Calculated properties

Pd3Au3In2 (Pmmm) by PBEsol+DMFT -> computed band gap 0.00 eV
Mg3Cu4Sn (I4/mmm) by hybrid DFT (HSE06) -> energy of formation -0.11 eV/atom
CuAu-type NbIr, +1% [001] uniaxial strain by DFT (r2SCAN) -> reflectance at 589 nm 55.28 %, refractive index at 193 nm 1.306, extinction coefficient at 193 nm 2.830
MnFeCoPt (I-4m2) by DFT (PBEsol) (remark: not the ground state) -> energy of formation -0.05 eV/atom
TaAlRu (Pmma) by r²SCAN+D3(BJ)-ATM -> volume 15.3 Å³/atom
NbSn4S6Se4 (P3m1), strained +3.6% in shear between [11-20] and [1-100] by rVV10 -> density of states within about 0.4 eV of the Fermi level 0.231 states/eV per atom, energy relative to the unstrained cell 3.938 meV/atom, shear stress 1.435 GPa
TiCuAg3Al (Amm2) by EAM (force field) -> volume 16.8 Å³/atom
SrZn2YTe4 (P2/m) by MACE-MPA-0 (machine-learned potential) (remark: without LO-TO splitting) -> top optical phonon 150 cm-1
Mo2GaC (P-6m2), strained +1.5% in shear between [1-100] and [11-20] by MS0 -> mean Fermi velocity 3.816 10⁵ m/s
Mo5Ag3 (C2/m) by LAK -> computed band gap 0.00 eV
La4HfZrO10 (Amm2) by DFT (r2SCAN) -> median energy of the optical transitions 9.027 eV
Cd4BeS5 (I-4m2) by hybrid DFT (HSE06) -> computed band gap 2.48 eV
C7H7ClO4 (P-1), at 2 gigapascals by M06-SX -> computed smallest direct gap 4.079 eV
C4H20B4Cl2N2O6 (P-1), +1.6% [010] uniaxial strain by HSE06+D3 -> lattice constant a 5.218 Å, lattice constant b 8.697 Å, lattice constant c 9.167 Å, density 1.412 g/cm³, mean distance to the nearest neighbour 1.152 Å, shortest distance from H to its first shell of neighbours 0.981 Å
YWN3 (R3c) by PET-OMat-S (machine-learned potential) -> elastic constant C44 33.92 GPa, Poisson's ratio (Hill average) 0.366, longitudinal speed of sound in a polycrystal 5.306 km/s, transverse speed of sound in a polycrystal 2.442 km/s, elastic Debye temperature 353.6 K
In2BSbAs2 (Imm2) by DFT (r2SCAN) -> density 5.679 g/cm³, mean distance to the nearest neighbour 2.460 Å, lattice constant a 4.038 Å, lattice constant b 4.071 Å, lattice constant c 18.22 Å, mean distance from the Sb site to its 2 nearest neighbours 2.372 Å